| compound | functional | remark | adsorption energy of the atom from vacuum, after it has incorporated into or reconstructed the surface [eV] |
|---|---|---|---|
| a single W adatom on Al(111) with Ge in a quarter of its top layer | r2SCAN+rVV10 | this method missed its lab check on metal adatoms; functionals disagree on its spin; the added element's arrangement is assumed; one such structure, met by chance | -7.847 |